Al8Co3 (100) (C2/m), 4.0 Å film; r2SCAN; density of states within about 0.2 eV of the Fermi level 0.920 states/eV per atom
K4MnTe4Zn (I222); PET-OMat-S (machine-learned potential); formation energy -0.84 eV per atom
SnGeSeTe (Pm); LDA; volume 26.2 Å³ per atom
Co3Mn2Ni3 (P-4m2), Zn_Ni (next to 4 Co, 4 Mn and 4 Ni), 16.7% Zn; PBE; lattice constant a 3.627 Å; mean distance from the doped site to its 12 nearest neighbours 2.549 Å; change in volume per atom 1.907 %
AuPS4 (100) (I-4), 13.1 Å film; vdW-DF-cx (remark: doubtful: it includes the strain energy of another functional's geometry); surface energy -0.10 J/m²
Ag3Mg, (100) surface slab, about 8 Å thick, with Ca for the outermost Mg; LDA; calculated band gap 0.00 eV
BiGaO3 (11-20) (R3c), 8.3 Å film; PBEsol; surface energy 1.04 J/m²
F8LiNaSc2 (P2/m); PBEsol; calculated band gap 6.01 eV
BiCl12Cs4Nb (R-3m); PBE; calculated band gap 0.62 eV
4H-SiC (P63mc), (10-10) surface, 10.7 Å film, hydrogen-capped; PBE+D3(BJ); electron affinity 2.20 eV
B20 MnSi (001), 4.5 Å film; PBE; mean distance to the nearest neighbour 2.358 Å; distance between the film's outermost nuclei 3.054 Å; shortest distance between two atoms 2.330 Å
HfNbW2C3 (R3m), neutral Nb vacancy, 28-atom cell; PBE; density of states within about 0.4 eV of the Fermi level 0.364 states/eV per atom
AlIn2PSb2 (010) (Cm), 4.4 Å film; HSE06; calculated smallest direct gap 2.204 eV
Al6NbTa (P4/mmm), Ti_Nb, 1 in 4; PBEsol; substitution energy 0.06 eV
Mg2Pb (Fm-3m), (111) surface, 8.0 Å film; PBE; surface energy 0.38 J/m²
MgO2Zn (Pmn21); r2SCAN; volume 12.3 Å³ per atom